At the RPBE//rev-vdW-DF2 level, the reaction Mo(CO)6* + O* → Mo(CO)5* + CO2* on Mo(321) (remark: a lower path, on which other bonds change too, may exist) shows an activation energy Ea (reference: reactants adsorbed separately) of 2.27 eV.
According to rev-vdW-DF2, the reaction Ir(EtCp)(chd)* + O* → Ir(cyclo[C(CHCH3)CHCHCHCH])(chd)* + OH* on Ir(111) (chd: 1,3-cyclohexadiene) (remark: this method missed its lab check) has an activation energy Ea (reference: reactants adsorbed separately) of 1.34 eV.
According to rev-vdW-DF2, the reaction Ru(acac)* + H* → Ru* + Hacac* on Ru(10-15) (Hacac: acetylacetone (enol), acac: acetylacetonate) (remark: this method missed its lab check; the saddle is only one stage's, and another may be higher; DFT didn't follow the whole path) has an activation energy Ea (reference: reactants adsorbed separately) of 1.72 eV.
At the optB88-vdW//rev-vdW-DF2 level, the reaction HF* + O* → OH* + F* on Rh(111) (remark: the same calculation in rev-vdW-DF2 missed its lab check; a lower minimum lies just before the saddle) shows an activation energy Ea (reference: reactants adsorbed separately) of 0.05 eV.